When the (010) surface plane of PdN₆O₁₄ (P2₁/c) is calculated with r2SCAN+rVV10, the surface energy is 0.18 J/m^2.
When the (131) surface of FeCo5 (Cmmm) is calculated with r2SCAN meta-GGA, the surface energy is 2.47 J/m^2.
When the (101̄0) surface plane of HoCo₄Ni (P6̄m2) is calculated with r2SCAN meta-GGA, the surface energy is 1.98 J/m^2.
We ran r2SCAN meta-GGA on the (101) surface plane of CaMgGa₃ (I4̄m2) and found that its surface energy is 0.98 J/m^2.
When the (001) surface plane of Bi₂O₂Te (I4/mmm) is calculated with r2SCAN meta-GGA, the surface energy is 0.44 J/m^2.
We ran r2SCAN meta-GGA on the (001) surface plane of Cs₃Ca₂F₇ (I4/mmm) and found that its surface energy is 0.16 J/m^2.
We ran r2SCAN meta-GGA on the (0001) surface of D019 Ti3Ga (P63/mmc) and found that its surface energy is 2.10 J/m^2.
We ran r2SCAN meta-GGA on the (21̄1̄2) surface plane of Ta₆CN₂ (P3̄1m) and found that its surface energy is 3.13 J/m^2.
When the (110) surface plane of MnIrO₄ (I4₁md) is calculated with r2SCAN meta-GGA, the surface energy is 1.83 J/m^2.
We ran r2SCAN meta-GGA on the (112̄3) surface plane of CePdSb (P6₃/mmc) (remark: perhaps lowered by a distortion) and found that its surface energy is 0.99 J/m^2.
When the (112) surface plane of Li₂Pt₅Si₃ (Cmc2₁) is calculated with r2SCAN meta-GGA, the surface energy is 1.23 J/m^2.
We ran r2SCAN meta-GGA on the (131̄) surface plane of Ti₆C₂N (C2/m) and found that its surface energy is 1.98 J/m^2.